Cu1 Ge3 Ni5 in No. 193 / DFT (r2SCAN) / bulk modulus 187 GPa
Ba1 Pd1 S2 in No. 63 / hybrid DFT (HSE06) / theoretical energy band gap 1.2 eV
Al1 I6 La1 in No. 2 / an estimate of Ce³⁺'s light (r2SCAN+U ΔSCF and a learned potential's force constants) / Ce(III) luminescence Stokes shift (est.) 0.12 eV / estimated FWHM of each of the two Ce³⁺ emission bands at room temperature 133 meV
Cr1 Nb1 O4 in No. 109 / hybrid DFT (HSE06) / atomic volume 11 Å³/atom
Mn3 Mo1 O6 in No. 148 / r2SCAN+U / theoretical minimum direct band gap 1.03 eV
MgHf15C8N8 in P1 / DFT (LDA) / atomic volume 12 Å³/atom
Hf7 Ir2 N6 in No. 166 / DFT (r2SCAN) / net magnetization 0.0 μ_B/atom
BaNiO3 in P63/mmc, neutral O vacancy / DFT (r2SCAN) / total magnetic moment change ΔM upon vacancy formation 2 μB